DFT results

When the C(CH₃)(NCH₃)N(CH₃)Si ring adsorbed on Ru(101̄1) is calculated with rev-vdW-DF2 (remark: a pose with a barely broken bond is lower; some starts fell apart, so it may be short-lived), the shortest bond from adsorbate N to surface Ru is 2.11 Å, the shortest bond from adsorbate C to surface Ru is 2.21 Å, the shortest bond from adsorbate Si to surface Ru is 2.37 Å, the longest C-N bond length within the adsorbate is 1.48 Å, the C-C bond length within the adsorbate is 1.53 Å and the C-Si bond length within the adsorbate is 2.41 Å.